First-principles data

r2SCAN+D3(BJ) gives Ba5SrS3I6 (space group Cm) a V/N of 42 A^3/atom.